Simulation summary

diamond(100)-2×1, clean, symmetric-dimer model, Hf atom (bonded to 4 Cl, and to C of the surface) of intact adsorbed HfCl4, coverage 0.99 per nm² | r2SCAN on r2SCAN+rVV10 geometries (remark: a lower magnetic state wasn't used) | ground-state QTAIM charge of Hf: 2.31 e
CuBr(110) slab, top Cu atom (originally bonded to 3 Br) carrying 2 PMe3, 1.78 nm² cell | r2SCAN+rVV10 (remark: a state may be metastable; the whole slab distorted, so it may not be the real surface) | Bader net atomic charge (NAC) of Cu: 0.35 e | total Bader charge of the ligands: 0.41 e | outward displacement of the Cu atom: 2.52 angstrom | smallest bond length linking the copper atom to the surface: 2.60 angstrom | number of bonds anchoring the copper atom to the surface that remain: 2
Mg at the (11-24)[1-100] symmetric tilt grain boundary in hcp Ru, substituting for Ru, 3.1 solute atoms per nm² | PBEsol + Landauer transport (remark: the same calculation in r2SCAN missed its lab check on pure metals' clean boundaries; may not be converged) | excess specific resistance relative to the clean boundary: -0.029 fΩ m² | RA: 0.712 fΩ m² | mean probability of electron backscattering at the interface: 55.5 % | G/A (Landauer): 0.7794 ×10¹⁵ S/m²
O2 Si1, primary Si recoil, α-quartz structure, bonded to 4 O, 180-atom cell at 0 K, kicked about 3° off [11-20], 56° from pointing at a bonded neighbour, on a line that passes 0.3 Å from the Si atom 4.9 Å ahead, one trajectory after a recoil of 35.7 eV | r2SCAN molecular dynamics | E_kin of the PKA at 37.46 fs: 3.17 eV | E_kin of the PKA at 54.99 fs: 0.53 eV | E_kin of the PKA at 83.77 fs: 0.31 eV | E_kin of the PKA at 124.93 fs: 0.08 eV | E_kin of the PKA at 185.52 fs: 0.84 eV | E_kin of the PKA at 277.55 fs: 1.56 eV
transition state of hydrogen in-diffusion at the (110) surface of tungsten, the most weakly bound atom of an adsorbed layer of 10.5 H atoms/nm² (6 per cell), with the others left on the surface, between its most stable site up to 2.15 Å deep and that 2.15 to 4.3 Å deep | rev-vdW-DF2 | partial charge on H from Bader analysis: -0.48 e
amorphous InGaZnO_x (In/Ga/Zn molar ratio 3/2/1), O atom (bonded to 1 In, 1 Ga and 2 Zn; 3.70 Å from the defect) at interstitial H (charge -1; as a hydroxyl; nearest metals Ga at 2.5 Å, In at 2.6 Å, Zn at 2.6 Å, Zn at 3.0 Å and In at 3.1 Å) | HSE06 on r2SCAN geometries (remark: such values missed their lab check; a learned potential made the glass; it may ionize in a larger cell; metals trap two of the electrons, and in HSE06 such forms are almost never as stable as charge +1; includes a lasting rearrangement of the glass) | ¹⁷O quadrupole coupling C_Q (eQV_zz/h): 2.51 MHz
IrOCp adsorbed on Ir(100) | rev-vdW-DF2 (remark: an adsorbate's ring lies on the surface, and has nearly left its metal; some starts fell apart, so it may be short-lived) | nearest-neighbour distance from adsorbate Ir to surface Ir: 2.51 angstrom | minimum adsorbate–surface C–Ir distance: 2.12 angstrom | longest C–C bond in the adsorbed species: 1.51 angstrom | d(Ir–C) in the adsorbate: 2.10 angstrom | d(Ir–O) in the adsorbate: 1.74 angstrom
bare tetragonal SrTiO3(001), SrO-ended, ordered monolayer of the amine C6H7N (R-NH2 → RNH2*, R = phenyl), 3.3 molecules per nm², 1 per cell | rev-vdW-DF2 | average number of bonds between adsorbate and surface, N_b: 2 per molecule | d(N_mol–Sr_surf): 2.82 angstrom | d(C_mol–Sr_surf): 3.25 angstrom
amorphous InGaZnO_x (In/Ga/Zn molar ratio 1/4/1), O atom (bonded to 1 In and 2 Ga; 2.55 Å from the defect) at an O vacancy holding one H (charge -1; as H on metal; the missing O was bonded to 3 Ga; nearest metals Ga at 1.7 Å, Ga at 1.7 Å, Ga at 1.7 Å, Ga at 3.5 Å and Ga at 3.7 Å) | LAK on r2SCAN geometries (remark: such values missed their lab check; a learned potential made the glass; metals trap two of the electrons, and in HSE06 such forms are almost never as stable as charge +1) | ¹⁷O quadrupole coupling C_Q (eQV_zz/h): 6.00 MHz
Cr impurity at the coincidence interface of (111)-oriented Cu and (0001)-oriented Ru, most stable site, one solute atom per 0.72 nm², matched at 13:12 surface cells, rotated by 16.1°, Ru strained by -2.7% and -2.7% | DFT-r2SCAN (remark: an idealized interface, with no sites tried inside the Ru) | minimum Cr-Cu distance from the solute: 2.46 angstrom | minimum Cr-Ru distance from the solute: 2.50 angstrom | Cr solute charge from Bader analysis: 0.78 e | magnetic moment of the Cr solute (Hirshfeld): 3.10 μ_B | V_Voronoi of the Cr solute: 12.6 Å3
β-Ga2O3 [C2/m, #12], complex of an O-site vacancy and a substitutional Zn impurity at the Ga site, charge 0, spin 1/2, on the O site with 3 Ga at a mean 1.91 Å and the Ga site with 6 O at a mean 2.00 Å, about C1 symmetry, nucleus: O with 3 Ga at 1.84 to 1.95 Å, 1.85 Å from the atom with the most spin | DFT-HSE06 (remark: this charge is never the stable one) | a_iso(¹⁷O): -51.5 MHz | ¹⁷O dipolar hyperfine coupling T (A∥ = a_iso + 2T): -10.4 MHz | ¹⁷O C_Q: 6.71 MHz | EFG asymmetry parameter η: 0.13 | net unpaired spin inside the atomic Voronoi polyhedron: 0.064 electrons | s contribution to the site's PAW-sphere spin magnetisation: 0.006 electrons
a free-standing (-111) film of 6 cation layers cut from monoclinic (P21/c) ZrO2, 2×1 cell, bare, doped with 2 La for Zr and 1 O vacancy per 89 Å² cell, dopants in the outermost cation layer | r2SCAN+rVV10 (remark: this method missed its lab check) | segregation energy relative to the film center (negative if favorable): -1.705 eV per La